[rVV10] SrSb4O6Br2 [I4/mmm, tetragonal]: elastic constant C44 = 7.08 GPa, Poisson's ratio (Hill average) = 0.315